PET-OMAD-S (machine-learned potential) run on rock-salt TiN (space group Fm-3m), +1% axial strain along [110] at fixed cross-section finished: elastic strain energy = 1.406 meV/atom, σ (uniaxial, tension positive) = 4.840 GPa
PET-OMat-S (machine-learned potential) run on SrNb2O6 (space group P4/mmm), +1.5% biaxial strain in the (001) plane finished: elastic strain energy = 7.347 meV/atom, average in-plane stress (tensile positive) = 5.311 GPa
DFT (LDA) run on Pb6SeS5 (space group C2/m), +1.5% biaxial strain parallel to (010) finished: elastic strain energy = 3.528 meV/atom, average in-plane stress (tensile positive) = 1.588 GPa
SevenNet-l3i5 (machine-learned potential) run on NbO2 (space group C2/m), +2.4% biaxial strain parallel to (100) finished: elastic strain energy = 8.255 meV/atom, average in-plane stress (tensile positive) = 4.082 GPa
PET-OMat-S (machine-learned potential) run on Zr2NiAuIn (space group Cmmm), sheared by +1.2% between the [001] and [010] axes finished: elastic strain energy = 0.526 meV/atom, shearing stress (τ) = 0.737 GPa
PET-OMAD-S (machine-learned potential) run on AuAg12In3 (space group Pmmm), under uniaxial strain of -0.8% in the [010] direction finished: elastic strain energy = 0.300 meV/atom, σ (uniaxial, tension positive) = -0.693 GPa
DFT-PBE run on ordered Ge0.75Si0.25O2 (space group P2), sheared by +1.5% between the [001] and [010] axes finished: elastic strain energy = 0.839 meV/atom, shearing stress (τ) = 2.014 GPa
DFT-PBEsol run on PbSnCl4, sheet, +2% uniaxial strain along a shortest lattice vector finished: elastic strain energy = 0.605 meV/atom, uniaxial stress as force per unit width (positive for tension) = 0.316 N/m
PET-OMAD-S (machine-learned potential) run on In6GaSb7 (space group R3m), +1.6% (0001) biaxial strain, out-of-plane dimension fixed finished: elastic strain energy = 5.667 meV/atom, average in-plane stress (tensile positive) = 1.664 GPa
DFT-PBE run on CsRbCl8 (space group Pc), -1.5% biaxial strain in the (100) plane finished: elastic strain energy = 0.679 meV/atom, average in-plane stress (tensile positive) = -0.098 GPa
DFT-PBE run on ordered Hf0.5Zr0.5O2 (space group Pc), +3% (001) biaxial strain, out-of-plane dimension fixed finished: elastic strain energy = 29.51 meV/atom, average in-plane stress (tensile positive) = 12.48 GPa
PET-OMat-S (machine-learned potential) run on Ti3Mo3C2N4 (space group P-3m1), sheared by +3.6% between the [11-20] and [1-100] axes finished: elastic strain energy = 6.110 meV/atom, shearing stress (τ) = 5.341 GPa